DFT results

r²SCAN predicts that La4CoRh in C2/m has a La 5d projected DOS at the Fermi level (states/eV per La atom) of 0.98, a La 4f projected DOS at the Fermi level (states/eV per La atom) of 0.084, a Co 3d projected DOS at the Fermi level (states/eV per Co atom) of 0.20 and a Rh 4d projected DOS at the Fermi level (states/eV per Rh atom) of 0.099.

HSE predicts that C12H11IO in P-1, #2 has a calculated E_gap of 4.55 eV.

r²SCAN+rVV10 predicts that C10H6F4I2N2S in P-1, #2 has a V_zz at the S nucleus of 21.9 ×10²¹ V/m², an EFG asymmetry (S) of 0.36, a magnitude of C_Q(S) of 36.7 MHz and a max. NQR freq. (S) of 18.8 MHz.

r²SCAN predicts that Ru2Lu3Ge3 in Cmcm, #63 has a real permittivity ε′ at 633 nm of 3.3 and an imaginary permittivity ε″ at 633 nm of 16.

HSE predicts that RbSmGeS4 in P21/m (remark: 4f levels left out) has a calculated smallest direct band-gap energy E_g,dir of 3.30 eV.

r²SCAN predicts that NbRuAs in P-62m has a CIELAB lightness L* of 80, an a* coordinate in CIELAB color space of 0.00, a yellowness (b*) of 3 and a metric chroma C*_ab of 3.

r²SCAN predicts that Y2TbLi3Se6 in C2/m, #12 has an electron density-of-states effective mass of 1.2 mₑ, a 300 K effective density of conduction-band states N_C of 3.2e+19 cm^-3, a splitting between the lowest and second-lowest conduction bands of 0.54 eV, a hole effective mass m_p* of 0.77 mₑ, a density of states effective mass of holes of 2.1 mₑ and an effective DOS N_v (T = 300 K) of 7.5e+19 cm^-3.

r²SCAN+U+rVV10 predicts that CrTl2KCl6 in P2_1/c, #14 has a mean local plus induced spin moment per Cr atom of 3 Bohr magnetons.